Computed values

Cs5AgSe3 in P31m, neutral Ag-on-Cs antisite (3-fold site), 27-atom cell, from the pure elements; DFT (PBE); E_form 1.60 eV
In2 N8 Sc5 Y1 in R3m, no. 160, C(N) (site 7 of 8), site fraction 1/24; r2SCAN meta-GGA; a-axis lattice constant 3.265 angstrom; c lattice constant 63.15 angstrom; average bond length at the dopant site (6 nearest neighbors) 2.288 angstrom; lattice volume change on a per-atom basis 0.492 %